Simulation summary

compound; system; functional; remark; lasting energy change (of the relaxed slab and whatever left it, at rest, over the untouched slab and the free projectile) [eV]
Si(100)-(2×1):Cl with one Cl per dimer Si atom; one impact of a neutral 75 eV Ar atom, incident along the normal, aimed at a point 0.1 Å from the highest Si atom, on a line that passes 0.75 Å from Cl 1.9 Å above the top and 0.10 Å from Si at the top, slab at 0 K; RPBE on r2SCAN geometries; "not checked against measurements; not converged with the k-mesh; a longer run might end differently; one trajectory, not a mean"; 10.61
amorphous SiO₂ with surface densities of 2.1 OSi(CH3)3 per nm² and 2.1 OH per nm²; one impact of a neutral 25 eV Ar atom, incident along the normal, aimed at a point 0.1 Å from the highest Si atom, on a line that passes 1.55 Å from H 1.8 Å above the top and 1.67 Å from H 1.9 Å above the top, slab at 0 K; DFT-r2SCAN; "not checked against measurements; a longer run might end differently; one trajectory, not a mean; a learned potential made the glass"; 3.88